AlVO4 (Cmcm) by HSE06 hybrid DFT → computed min. direct gap 4.75 eV
ordered AgIn₀.₅Al₀.₅Te₂ (Pc, monoclinic) by HSE06 hybrid DFT → computed min. direct gap 1.53 eV
Zn₂Ru₅Te₁₂ (Pmn2₁, orthorhombic) by HSE06 hybrid DFT → computed min. direct gap 1.29 eV
Zn3Ni13O16 (Pm-3n) by r2SCAN+U → computed min. direct gap 3.01 eV
Tl2BaSnTe4 (P-421c) by HSE06 hybrid DFT → computed min. direct gap 1.10 eV, computed Eg^SOC 0.65 eV
SnS (Pnma) by HSE06+D3 → computed min. direct gap 1.21 eV, volumetric mass density 5.43 g/cm3, formation energy with respect to competing phases -101 meV/atom; vs experiment: smallest direct gap 1.3 eV (orthorhombic), density 5.22 g/cm³ (orthorhombic, 298 K)
In₄Te₂S (P2₁2₁2, orthorhombic) by HSE06 hybrid DFT → computed min. direct gap 0.77 eV
SnGeSe2 (P21/c) by HSE06 hybrid DFT → computed min. direct gap 1.41 eV